Computed values

Compound	Symmetry	System	Method	Remark	Result
ScIn2Hf4N7	C2/m	-	HSE06	-	mean density of states in a window of roughly ±0.4 eV centred on E_F 0.127 states/eV per atom
AgCu7	P4/mmm	-	PBEsol	-	bulk modulus K 160 GPa
Sc2C (discandium carbide)	R-3m	neutral carbon vacancy, 36 atoms per supercell	PBEsol	doubtful: the average over energy may be far from the value at the Fermi level itself, and can even change the other way	mean density of states in a window of roughly ±0.4 eV centred on E_F 0.803 states/eV per atom
Ti2TaRh3	P4/mmm	neutral Ta-on-Rh antisite (next to 4 Rh, 4 Ta and 4 Ti), 24-atom cell	PBEsol	-	mean density of states in a window of roughly ±0.4 eV centred on E_F 0.957 states/eV per atom
BaAg2BiAs	P4/nmm	Rb substituting for Ba, 1 in 8	HSE06	doubtful	substitutional energy 1.93 eV
Co3NiAl4	P4/mmm	manganese-for-cobalt substitution (site 2 of 2), substituted fraction x = 1/12	PBEsol	-	unit-cell parameter a 2.848 Å; lattice constant c 11.25 Å; average distance from the impurity site to the 8 nearest atoms 2.437 Å; per-atom volume change ΔV/V_0 0.258 %
Cd4HgS3Te2	Cm	bismuth-for-tellurium substitution (next to 2 Cd and 2 Hg), substituted fraction x = 1/6	WC	doubtful: it includes the strain energy of another functional's geometry	substitutional energy 1.42 eV
Ni6Ge2Si(10-10)	P-62m	film 11.1 angstroms in thickness	optPBE-vdW	-	calculated band gap 0.00 eV
Ti3Ir2NiGa3	P-62m	-	r2SCAN	-	mean density of states in a window of roughly ±0.2 eV centred on E_F 0.224 states/eV per atom
PbO2 (lead(IV) oxide)	Pnma	gold-for-lead substitution, substituted fraction x = 1/8	HSE06	doubtful: it includes the strain energy of another functional's geometry	substitutional energy 4.08 eV
WMo8	I4/mmm	neutral Mo vacancy (next to 6 Mo and 2 W), 27-atom cell	r²SCAN+SOC	doubtful	mean density of states in a window of roughly ±0.4 eV centred on E_F 0.629 states/eV per atom
Hf2Zr2S3Se5	Pm	titanium-for-zirconium substitution (next to 1 S and 5 Se), substituted fraction x = 1/4	MS1	doubtful: it includes the strain energy of another functional's geometry	substitutional energy 0.82 eV